Simulation summary

Q: What does WC give for a (110) film of NaBi (about 14 Å thick ({100} on the underlying cubic axes), with K for the outermost Na)?
A: The theoretical band-gap energy is 0.0 eV.